Computed values

Sc2Ni12Si7 (P-3)
functional: r2SCAN
interband contribution to ε_2 at 3 eV: 11
interband contribution to ε_2 at 5 eV: 8.7

Hf4Ir5Zn intermetallic (P4/mmm, No. 123)
functional: r2SCAN
interband contribution to ε_2 at 0.5 eV: 47
interband contribution to ε_2 at 0.75 eV: 21
interband contribution to ε_2 at 1 eV: 22
interband contribution to ε_2 at 1.25 eV: 19
interband contribution to ε_2 at 1.5 eV: 16
interband contribution to ε_2 at 2 eV: 14

Nb2MoPd intermetallic (P4/mmm, No. 123)
functional: r2SCAN
interband contribution to ε_2 at 3 eV: 20
interband contribution to ε_2 at 5 eV: 15

Rb2Hg2SnI4 (rubidium mercury tin iodide) (I4/mmm, No. 139)
functional: r2SCAN+rVV10
interband contribution to ε_2 at 3 eV: 5.3
interband contribution to ε_2 at 5 eV: 4.3

CaRu6As4 (calcium ruthenium arsenide) (P-6m2, No. 187)
functional: r2SCAN
interband contribution to ε_2 at 3 eV: 16
interband contribution to ε_2 at 5 eV: 9.0

VNi2Rh (Pmmn)
functional: r2SCAN
interband contribution to ε_2 at 0.5 eV: 77
interband contribution to ε_2 at 0.75 eV: 61
interband contribution to ε_2 at 1 eV: 54
interband contribution to ε_2 at 1.25 eV: 59
interband contribution to ε_2 at 1.5 eV: 63
interband contribution to ε_2 at 2 eV: 54

tin (Pm-3m, No. 221)
functional: r2SCAN
interband contribution to ε_2 at 0.5 eV: 29
interband contribution to ε_2 at 0.75 eV: 41
interband contribution to ε_2 at 1 eV: 104
interband contribution to ε_2 at 1.25 eV: 33
interband contribution to ε_2 at 1.5 eV: 16
interband contribution to ε_2 at 2 eV: 6.3

ScB2C2 (Pbam)
functional: r2SCAN
interband contribution to ε_2 at 0.5 eV: 11
interband contribution to ε_2 at 0.75 eV: 6.8
interband contribution to ε_2 at 1 eV: 5.5
interband contribution to ε_2 at 1.25 eV: 4.2
interband contribution to ε_2 at 1.5 eV: 4.9
interband contribution to ε_2 at 2 eV: 5.7

Y8PSe3S4 (R-3m)
functional: r2SCAN
interband contribution to ε_2 at 3 eV: 2.0
interband contribution to ε_2 at 5 eV: 5.3

NbFe intermetallic (Pm-3m, No. 221)
functional: r2SCAN
interband contribution to ε_2 at 0.5 eV: 29
interband contribution to ε_2 at 0.75 eV: 32
interband contribution to ε_2 at 1 eV: 38
interband contribution to ε_2 at 1.25 eV: 42
interband contribution to ε_2 at 1.5 eV: 33
interband contribution to ε_2 at 2 eV: 19

La4GaAsSe2 (P2/m)
functional: r2SCAN+rVV10
interband contribution to ε_2 at 0.5 eV: 31
interband contribution to ε_2 at 0.75 eV: 27
interband contribution to ε_2 at 1 eV: 20
interband contribution to ε_2 at 1.25 eV: 13
interband contribution to ε_2 at 1.5 eV: 9.6
interband contribution to ε_2 at 2 eV: 5.7

Ca2MgIr2Sn3 (Cm)
functional: r2SCAN
interband contribution to ε_2 at 3 eV: 11
interband contribution to ε_2 at 5 eV: 7.2